Computed values

| Crystal | Symmetry | Functional | Shear modulus G [GPa] | Elastic modulus [GPa] | Poisson's ratio | Mass per unit volume [g/cm³] | Bulk modulus (K) [GPa] | Elastic anisotropy (universal index) |
|---|---|---|---|---|---|---|---|---|
| cubic ScAgAuGa | No. 216 | r²SCAN | 18.2 | 51.7 | 0.42 | 9.93 | 113 | 19 |
| tetragonal BaRhPtIn2 | No. 129 | r²SCAN | 20.8 | 57.5 | 0.38 | 9.21 | 82.2 | 0.16 |